BaTiTa2O8 in P-3m1 by GGA-PBEsol => formation energy -2.9 eV atom⁻¹
strontium platinum tungsten oxide SrPtWO6 in P312 by LDA (remark: doubtful: it includes the strain energy of another functional's geometry) => formation energy -2.2 eV atom⁻¹
Ti-Ga compound Ti3Ga in Pm-3n by SG4 => formation energy -0.4 eV atom⁻¹
Ca-La-Cd-Cu compound CaLaCdCu in F-43m by GGA-PBEsol => formation energy -0.2 eV atom⁻¹
Pd2B in I4/mcm by r2SCAN+rVV10 => formation energy -0.1 eV atom⁻¹
TaNb3W2Zn2 in I4mm by PET-OMat-S (machine-learned potential) => formation energy 0.0 eV atom⁻¹
NbAu2 in P6/mmm by WC => formation energy -0.2 eV atom⁻¹
sodium beryllium phosphide NaBeP in P-6m2 by PET-OMAD-S (machine-learned potential) => formation energy -0.4 eV atom⁻¹
In2CO in I-42d by HSE06 => formation energy -0.2 eV atom⁻¹
Ga2Si4O11 in P-1 by r2SCAN+rVV10 => formation energy -2.7 eV atom⁻¹
Ge4SSe3 in Pmmm by SevenNet-0 (machine-learned potential) => formation energy -0.2 eV atom⁻¹
sodium strontium lanthanum selenide NaSr2LaSe4 in P2/m by LDA => formation energy -1.9 eV atom⁻¹
Zr2In in I4/mmm by r2SCAN+SOC (remark: doubtful: it includes the strain energy of another functional's geometry) => formation energy -0.3 eV atom⁻¹
Zn2SbTe in Amm2 by OFR2 => formation energy 0.0 eV atom⁻¹
Zn2Al3GaO8 in R-3m by r²SCAN => formation energy -2.7 eV atom⁻¹
MgGeSe2 in R-3m by WC => formation energy -0.7 eV atom⁻¹
calcium magnesium telluride Ca5MgTe6 in P31m by GGA-PBEsol => formation energy -1.4 eV atom⁻¹
cobalt platinum boride CoPtB2 in Amm2 by rMS-RPBEl => formation energy -0.1 eV atom⁻¹
Ca4AsS2Cl in I4/mmm by LDA => formation energy -2.1 eV atom⁻¹
Ta2WNb2C5 in P3m1 by PET-OMat-S (machine-learned potential) => formation energy -0.2 eV atom⁻¹
potassium strontium cadmium sulfide K2SrCd2S4 in C2/m by r²SCAN => formation energy -1.4 eV atom⁻¹
CuSi2P3 in Imm2 by MS-PBEl (remark: doubtful: it includes the strain energy of another functional's geometry) => formation energy -0.2 eV atom⁻¹
CaSiO2S in P4mm by rMS-RPBEl => formation energy -2.1 eV atom⁻¹
strontium aluminum sulfide SrAl4S7 in C2/c by optPBE-vdW (remark: doubtful: it includes the strain energy of another functional's geometry) => formation energy -1.5 eV atom⁻¹